DFT results

| Formula | Space group | Method | E_f [eV per atom] |
|---|---|---|---|
| SnSi6C7 | R3m | DFT-PBE | -0.03 |